Simulation summary

an isolated pair of neutral B and Rh atoms, lowest electronic state found, spin-unrestricted; scalar-relativistic r2SCAN; 2M_S at R = 1.1 Å 0.00; 2M_S at R = 1.2 Å 0.00; 2M_S at R = 1.3 Å 0.00; 2M_S at R = 1.4 Å 0.00
NH₂/Pt(111), clean surface, molecularly adsorbed at 0.94 per nm²; rev-vdW-DF2; shortest adsorbate–surface N–Pt distance 2.07 Å
one W atom adsorbed on 4% biaxially tensile-strained free-standing pristine monolayer 1H-MoS₂; RPBE on r2SCAN+rVV10 geometries (remark: not checked against measurements); through-plane migration barrier across the sheet from the landing site 1.64 eV
hexagonal Ru in P6₃/mmc, no. 194, tungsten diffusion via vacancies, occupying the Ru lattice site, associated with a missing Ru atom; PBEsol on r2SCAN geometries (remark: not checked against measurements); migration energy for three-dimensional diffusion 2.42 eV; maximum saddle-point energy of the dopant-moving jumps, with the lowest dopant–vacancy pair as zero 1.84 eV; solute–vacancy binding enthalpy at 0 K (positive when the pair is bound) 0.01 eV
P2 adsorbed on Ir(111); optB88-vdW//rev-vdW-DF2 (remark: the same calculation in rev-vdW-DF2 missed its lab check); E_f (vs. PH₃(g), H₂(g)) -3.33 eV
organosilicate glass (SiCOH) with two methyl groups to three Si (modelled as Si27C18O45H54), reaction Si-CH3 + NH3 → Si-NH2 + CH4 of one molecule with one Si-CH3 bond, at one 1.83 Å bond picked for a low product, with the attacked Si bonded to 3 O and 1 C, and the leaving C to 3 H and 1 Si at angles of 110°, 111° and 113° to the bond; PBE0-D3(BJ) on r2SCAN+rVV10 geometries (remark: the same calculation in r2SCAN+rVV10 missed its lab check on reaction energies; the glass is a bond-switching model); energy of reaction (referenced to the free gas and pristine glass, with the byproduct desorbed to the gas phase, negative when favorable) -0.75 eV
gas-phase reaction Hf(CH3)2Cp2 + Si(OH)(OSiH3)3 → Hf(OSi(OSiH3)3)(CH3)Cp2 + CH4, second reactant: a molecular model of a lone silanol; surface modeled: silica; ωB97M-V//ωB97X-D3(BJ); ratio of the Eckart tunneling-corrected to the uncorrected rate constant for the highest TS at 100 °C 1; ratio of the Eckart tunneling-corrected to the uncorrected rate constant for the highest TS at 200 °C 1; ratio of the Eckart tunneling-corrected to the uncorrected rate constant for the highest TS at 300 °C 1; ratio of the Eckart tunneling-corrected to the uncorrected rate constant for the highest TS at 400 °C 1
amorphous mixed oxide of indium, gallium and zinc in the atomic proportions 1:1:4, Zn atom (bonded to 4 O; 3.26 Å from the defect) at interstitial H (charge -1; as H on metal; nearest metals Zn at 1.7 Å, Zn at 1.8 Å, Zn at 2.2 Å, Zn at 2.7 Å and Zn at 2.9 Å); r2SCAN meta-GGA (remark: such values missed their lab check; a learned potential made the glass; usually not the lowest form at this charge); nuclear quadrupole coupling constant C_Q of ⁶⁷Zn -15.3 MHz; electric field gradient asymmetry parameter 0.59
cubic AlNi in Pm3̄m, no. 221, (211) slab, 16.3 Å thick slab, relaxed (1×1) surface cell, cleaved between planes 1.17 Å apart, both surfaces terminated by Ni and Al, Ni atom 2.30 Å below the topmost atom; r2SCAN meta-GGA; vertical shift from the bulk lattice site (positive towards the vacuum) -0.01 Å; magnitude of the lateral shift from the unrelaxed bulk position 0.06 Å; QTAIM atomic charge -1.67 e; nearest Ni–Al separation 2.435 Å
bare W(110), reaction Hf(NMe2)4 → C8H23HfN4* + H* (by C-H scission; Hf(NMe2)4 = tetrakis(dimethylamido)hafnium) at a full inhibitor layer of C6H6 (bound by C6H6 → C6H5* + ½ H2; 2.7 per nm²), 1.48 nm² cell, gas at 10 Pa; transition-state theory on optB88-vdW//r2SCAN+rVV10 (remark: not checked against measurements; a product has no bond to the surface, and might desorb; assumes that the H is carried off; with estimated vibrations); log10 of net reaction events per site per second at 150 °C, disregarding competing reactions -11.1; log10 of net reaction events per site per second at 250 °C, disregarding competing reactions -10.3; log10 of net reaction events per site per second at 350 °C, disregarding competing reactions -9.7
lanthanum- and aluminum-doped Pca2_1 HfO₂ with the two dopants on 3.12% and 3.12% of the cation sites respectively and 1.56% of the O sites vacant for charge compensation, mechanically free, single SQS configuration Hf₃₀LaAlO₆₃, uniform polarization flip, spacer layers turn polar and polar layers turn into spacers; r2SCAN+rVV10; average anion displacement during polarization switching, measured against the cations 0.519 Å; path-averaged dynamical charge of the anion -1.95 e
pristine Cu(111), reaction HfCp(NMe2)3 → C11H22HfN3* + H* (by C-H scission; HfCp(NMe2)3 = (cyclopentadienyl)tris(dimethylamido)hafnium) at a full inhibitor layer of 1,3-dimethylimidazol-2-ylidene (bound by IMe → C5H7N2* + ½ H2; 3.4 per nm²), 1.48 nm² periodic slab, gas held at 10 Pa; transition-state theory on r2SCAN+rVV10 (remark: not checked against measurements; a product has no bond to the surface, and might desorb; assumes that the H is carried off; the inhibitors move aside, over an unknown barrier; with estimated vibrations); log10 of net reaction events per site per second at 150 °C, disregarding competing reactions -13.3; log10 of net reaction events per site per second at 250 °C, disregarding competing reactions -11.3; log10 of net reaction events per site per second at 350 °C, disregarding competing reactions -9.9
amorphous SiO2 with 4.1 OH per nm², Mo(CO)6 adsorbed on a full inhibitor layer of CF3COOH (bound by CF3COOH + OH* → C2O2F3* + H2O; 3.4 per nm²), less one molecule per cell,, 1.45 nm² cell, gas at 10 Pa; transition-state theory on optB88-vdW//r2SCAN+rVV10 (remark: not checked against measurements; one patch of a glass that a learned potential made; the slab has a lower form; with estimated vibrations); log10 of the equilibrium site occupancy (fraction of sites) by the intact molecule at 250 °C, neglecting reactions -5.5
scission of the Si-N bond of Si(NH₂)₂F-NHSiH₃ (a Si3N4 model cluster) by OH⁻ in aqueous solution, 1 further explicit water, etchant at 1 mol/L, associative path; ωB97M-V/C-PCM//B3LYP-D4 (remark: this method missed its lab check; in ωB97M-V/SMD it lies below a neighboring minimum, so is no barrier from that side; with so few waters the separated reactants lie too high, so the etchant seems too reactive); ΔG(separated reactants → TS2) at 25 °C (H transfer) 5.1 kJ mol⁻¹; ΔG‡ for Si-N cleavage with H transfer via TS3 measured from the separated reactants at 25 °C 7.6 kJ mol⁻¹
cubic SnSc₃B in Pm3̄m, no. 221, r2SCAN-optimized geometry; HSE06 + Boltzmann transport with a constant mean free path (remark: the same calculation in r2SCAN missed its lab check; the mean Hall coefficient's sign depends on the scattering that is assumed); normal Hall coefficient at 295 K (low field, negative for n-type conduction) -2.72 ×10⁻¹⁰ m³/C
a-Si₃N₄ slab terminated by NH₂ (4.3 nm⁻²) and NH (4.3 nm⁻²), reaction [C8H17O3P]H* + RuO4 → [C8H17O3P]ORuO2(OH)* at a full inhibitor layer of octylphosphonic acid (bound by OctPO3H2 + NH2* → PC8H18O3* + NH3; 4.3 per nm²), 1.16 nm² of surface per supercell; optB88-vdW//r2SCAN+rVV10 (remark: not checked against measurements; its edge-sharing tetrahedra may be unusually reactive; one patch of a glass that a learned potential made; the slab has a lower form); ETS relative to the separated reactants 0.56 eV; activation barrier relative to the adsorbed state 1.05 eV; energy change of reaction from isolated reactants to adsorbed products -1.32 eV